Simulation summary

Q: What does r2SCAN+rVV10 give for the (110) surface of FrInO2 (I-42d) (6.7 Å film)?
A: The calculated energy band gap is 1.69 eV.

Q: What does DFT-HSE06 give for AgAuIn4Yb2 (Amm2)?
A: The calculated energy band gap is 0.00 eV.

Q: What does DFT-r2SCAN give for the AgNi3SbSn2 (010) surface (Cm) (6.2 Å thick layer)?
A: The calculated energy band gap is 0.00 eV.

Task: estimate the DFT-HSE06 result for the Co3Fe3Ni2Pt2 (110) surface (P4mm) (5.9 Å thick layer).
Answer: calculated energy band gap 0.00 eV

Task: estimate the DFT-HSE06 result for Mo2NbSi4V3 (Amm2).
Answer: calculated energy band gap 0.00 eV

Q: What does DFT-r2SCAN give for the Mg4SeTe3 (11-20) surface (R3m) (6.7 Å thick layer)?
A: The calculated energy band gap is 2.82 eV.

Q: What does BLYP give for the Ag5CaLa4 (110) surface (P4/mmm) (5.2 Å thick layer)?
A: The calculated energy band gap is 0.00 eV.

Task: estimate the DFT-HSE06 result for the Ca2Ga2Sr (100) surface (P4/mbm) (12.3 Å thick layer).
Answer: calculated energy band gap 0.00 eV

Task: estimate the r2SCAN+D3(BJ)-ATM result for the (0001) surface of Zr3In (P63/mmc) (10.3 Å film).
Answer: calculated energy band gap 0.00 eV

When HgSe (F-43m) is measured, the band gap is 0.0 eV (zero-gap material).
Task: estimate the DFT-HSE06 result for HgSe (Cm).
Answer: calculated energy band gap 0.00 eV

Task: estimate the DFT-PBEsol result for the (110) surface of Ba2MgBi2 (Cmc21) (19.2 Å film).
Answer: calculated energy band gap 0.57 eV

Task: estimate the DFT-HSE06 result for the (100) surface of MnPd8 (I4/mmm) (8.2 Å film).
Answer: calculated energy band gap 0.00 eV